HCOOH* → HCO* + OH* elementary step on rhodium (111) with 1.3 acac ligands per square nanometre, 1.57 nm² cell, acac: acetylacetonate / optB88-vdW//rev-vdW-DF2 (remark: the same calculation in rev-vdW-DF2 missed its lab check on clean surfaces' barriers; the barrier may be too high, as the path starts above the reactants' lowest state; any barrier to entering the layer is left out) / Ea,app (from the gas-phase reactant) -0.32 eV
formation of N(CH3)2* and NH2* from (CH3)2NNH2* on ruthenium (0001) precovered with PF3 at an areal density of 2.9 × 10¹⁴ cm⁻², surface cell area 1.02 nm² / r²SCAN+rVV10//rev-vdW-DF2 (remark: the same calculation in rev-vdW-DF2 missed its lab check on clean surfaces' barriers; any barrier to entering the layer is left out) / Ea,app (from the gas-phase reactant) -1.78 eV
dissociation of adsorbed SiCl3I into adsorbed SiCl3 and I on Ni/Si-terminated NiSi(010) (b < a < c setting) / RPBE//rev-vdW-DF2 / Ea,app (from the gas-phase reactant) 0.80 eV
the reaction MoO2Cl2* → MoO2Cl* + Cl* on Mo(321) precovered with 7.2 CO per nm², 1.11 nm² cell / RPBE//rev-vdW-DF2 (remark: the barrier may be too high, as the path starts above the reactants' lowest state; the surface itself rearranges; the layer rearranges into a higher form than its reference, and a lower one may exist) / Ea,app (from the gas-phase reactant) -1.39 eV
N2H4(ad) → NH2NH(ad) + H(ad) on Cp/Ir(111) (Cp precoverage 1.9 × 10¹⁴ cm⁻²), surface cell area 1.61 nm² / rev-vdW-DF2 (remark: this method missed its lab check on clean surfaces' barriers; the layer has a lower arrangement that the search missed; any barrier to entering the layer is left out) / Ea,app (from the gas-phase reactant) -0.60 eV
Si2Cl6* → SiCl2SiCl3* + Cl* on CoSi2(111), Si-terminated, 5.4 CH2CHCH2 nm⁻² precoverage, surface cell area 1.12 nm² / RPBE//rev-vdW-DF2 (remark: the barrier may be too high, as the path starts above the reactants' lowest state; the surface itself rearranges; the layer rearranges into a higher form than its reference, and a lower one may exist; the barrier may be too low, as DFT didn't follow the whole path) / Ea,app (from the gas-phase reactant) 2.09 eV
reaction Si2Cl6* → 2 SiCl3* on Si-terminated PtSi(011) (axes b < a < c) precovered with 3.8 CH2CHCH2 per nm², surface cell area 1.58 nm² / RPBE//rev-vdW-DF2 (remark: the barrier may be too low, as DFT didn't follow the whole path; DFT didn't follow the whole path) / Ea,app (from the gas-phase reactant) 2.15 eV
the reaction Cu(Me-amd)* → Cu* + Me-amd* on Al-terminated θ-CuAl2(001) precovered with 2.2 Me-amd per nm², 1.83 nm² cell, Me-amd: N,N'-dimethylacetamidinate / rev-vdW-DF2 (remark: this method missed its lab check on clean surfaces' barriers; the layer has a lower arrangement that the search missed; the saddle has no imaginary mode on a rigid slab; the surface itself rearranges; any barrier to entering the layer is left out) / Ea,app (from the gas-phase reactant) -4.17 eV
fragmentation of surface-bound Ta(CH3)3Cl2 into Ta(CH3)2Cl2 and CH3 adsorbates on Al-terminated Al3Ta(110) after preadsorption of 17.9 × 10¹⁴ Ta atoms/cm², surface cell area 1.4 nm² / r²SCAN+rVV10//rev-vdW-DF2 (remark: the same calculation in rev-vdW-DF2 missed its lab check on clean surfaces' barriers; DFT didn't follow the whole path; further bonds break past the saddle) / Ea,app (from the gas-phase reactant) -5.98 eV
reaction Co(iPr-dad)2* → Co(CH3CH(CH3)NCHCNCH(CH3)CH3)(iPr-dad)* + H* on Co/Si-terminated CoSi(100) precovered with 3.8 I per nm², 1.56 nm² cell, iPr-dad: 1,4-diisopropyl-1,4-diazabutadiene / rev-vdW-DF2 (remark: this method missed its lab check on clean surfaces' barriers; the search may have missed a lower arrangement of the layer; any barrier to entering the layer is left out) / Ea,app (from the gas-phase reactant) -1.46 eV
SiHCl3* dissociating into SiCl3* and H* on Ru/Si-terminated RuSi (CsCl type) (110) precovered with 2.1 trimethylenemethane per square nanometre, 0.97 nm² cell, tmm: trimethylenemethane / optB88-vdW//rev-vdW-DF2 (remark: the same calculation in rev-vdW-DF2 missed its lab check on clean surfaces' barriers; a lower path may have been missed; any barrier to entering the layer is left out) / Ea,app (from the gas-phase reactant) -0.45 eV
the reaction CH4* → CH3* + H* on Si-terminated NbSi2(10-12) precovered with 15.6 Si per nm², 1.53 nm² cell / r²SCAN+rVV10//rev-vdW-DF2 (remark: the same calculation in rev-vdW-DF2 missed its lab check on clean surfaces' barriers; the layer has a lower arrangement that the search missed; the layer is metastable) / Ea,app (from the gas-phase reactant) 1.73 eV / transition-state energy relative to that on the clean surface, both referenced to the gas phase 0.89 eV